Computed values

Within r2SCAN+rVV10, (1-ethyl-1,4-cyclohexadiene)(ethylbenzene)ruthenium adsorbed on amorphous SiO2 with 4.1 OH per nm² (1.45 nm² cell) (remark: one patch of a glass that a learned potential made; the reference surface relaxed to a lower form; the slab has a lower form) is found to have a nearest-neighbor distance from the molecule's Ru to surface H of 2.38 angstrom, a largest relative Ru–C bond length change (elongation) in the adsorbed molecule of 5 % and a total Bader charge of the adsorbed molecule of 0.13 e.